First-principles data

## Tl3Nd2HoS6 (space group C2/m)
r2SCAN+rVV10 results
heat of formation: -1.7 eV/atom